formula & symmetry & system & functional & remark & result & lab value \\
\hline
Ga$_{4}$Sb$_{3}$Bi & #215 & +0.8% biaxial strain in the (001) plane & GGA-PBE & - & DOS within ~0.2 eV of E$_{F}$ 0.026 states/eV per atom; energy relative to the unstrained structure 0.708 meV atom⁻¹; half-trace of the in-plane stress tensor (compression negative) 0.543 GPa & - \\
MnFeCo$_{2}$Ni$_{4}$ & #25 & +1% uniaxial strain along [001] & GGA-PBEsol & - & DOS within ~0.2 eV of E$_{F}$ 1.083 states/eV per atom; spin polarization P close to the Fermi level -5.83 %; largest local spin magnetic moment μ$_{spin}$ 2.738 μB; energy relative to the unstrained structure 0.551 meV atom⁻¹; uniaxial stress σ (positive in tension) 1.736 GPa & - \\
boron antimonide & - & two-dimensional (2D) nanosheet & HSE06@PBE & - & ionization potential (IP) 4.66 eV & - \\
Pd3Zn3SnGe & Pm & +1.2% biaxial strain in the (001) plane & GGA-PBEsol & - & unit-cell edge length a 4.778 angstrom; unit-cell parameter b 4.523 angstrom; c 5.693 angstrom; mass per unit volume 9.541 g cm⁻³; nearest-neighbor distance averaged over all atoms 2.662 angstrom; shortest center-to-vertex distance in the Ge coordination polyhedron 2.670 angstrom & - \\
fluorite titanium(IV) oxide & - & - & GW (G0W0 from PBE) & - & theoretical E$_{g}$ 2.30 eV & TiO2 (phase not stated): band gap 3.2 eV (bulk) \\
RhCo & #227 & - & rSCAN & doubtful: it includes the strain energy of another functional's geometry & energy per atom referenced to the R-3m atomic arrangement 6.353 meV atom⁻¹ & - \\
HfTaNb$_{2}$N$_{4}$ & #25 & - & LDA & - & maximum distance from Nb to its first-shell neighbors 2.210 angstrom & - \\
zinc blende boron monophosphide & - & -1.5% uniaxial strain along [111] & HSE06@PBE & - & theoretical E$_{g}$ 1.84 eV & unstrained BP (F-43m): band gap 2.1 eV (indirect) \\